RbScOSe in Pmm2 by MACE-MPA-0 (machine-learned potential) (remark: doubtful: it relaxed to a cell whose proportions differ from the given one's by over 8%) → bulk modulus B 38 GPa
CsCNO in #62 by MACE-MPA-0 (machine-learned potential) → bulk modulus B 14 GPa
HfSnS$_{4}$ in #164 by optB88-vdW → m$_{h}$* (harmonic average over directions) 0.762 m_e
ZrNbCN in P3m1 by PBE → mean atomic volume 11.7 Å³/atom
Hf$_{2}$AgCd in #99 by PBEsol (remark: without LO-TO splitting) → highest Γ-point phonon frequency 167 cm-1
Y$_{2}$InN$_{3}$ in #71 by SevenNet-0+D3(BJ) (machine-learned potential) → lowest q = 0 optical phonon frequency ν$_{opt}$ (minus sign if imaginary) 104.3 cm-1
MnO in #131, in the unit cell of CuO by PBE → net spin moment 1.69 Bohr magnetons per atom
Sn2GeSiO8 in C2 by HSE06@PBE → calculated direct band gap 4.452 eV
CsSnClI$_{2}$ in #47 by HSE06 → calculated energy band gap 2.22 eV
WMo$_{3}$S$_{6}$Se$_{2}$ in #8 by PET-OMat-S+D3(BJ) (machine-learned potential) → bulk modulus B 56 GPa
BaCaZr$_{2}$O$_{6}$ in #123 by LDA → electron band mass 0.48 m_e
Cr$_{2}$OSeBr$_{2}$ in #25 by optB88-vdW → maximum local spin moment 3.256 μB
ZrCl4 in P2/c, +1.5% biaxial strain in the (010) plane, other dimensions held by HSE06@PBE → calculated direct band gap 5.257 eV
IrPt in #166 by PBEsol → mean atomic volume 14.5 Å³/atom
ordered Sc$_{0.5}$In$_{0.5}$N in #33 by r2SCAN (remark: doubtful) → m$_{h}$* (harmonic average over directions) 2.622 m_e
LiBaP in #189, +2.4% biaxial strain parallel to (0001) by GW (G0W0 from PBE) → calculated direct band gap 1.353 eV